Simulation summary

Q: What does DFT (r2SCAN) give for MnAl2VS5 [P2/m]?
A: The magnetic moment per atom is 0.00 μB per atom.